First-principles data

a shorted FeCAP made of (001)-oriented Pca21 ZrO₂ and W(110) electrodes (8 cation planes thick, bcc W strained to fit the film, abrupt single-domain model, polarization counted from cubic fluorite, with 1 O removed for each outermost cation at its top interface, polarized away from the top interface, at the interface that the polarization points toward) was studied in r2SCAN+rVV10 (remark: not checked against measurements), where its areal density of contacts from the film's O to the electrode's W equals 8.8 per nm², its shortest length of contacts from the film's O to the electrode's W equals 2.01 Å, its mean length of contacts from the film's O to the electrode's W equals 2.08 Å, its areal density of contacts from the film's Zr to the electrode's W equals 28.8 per nm², its shortest length of contacts from the film's Zr to the electrode's W equals 2.83 Å and its mean length of contacts from the film's Zr to the electrode's W equals 3.24 Å.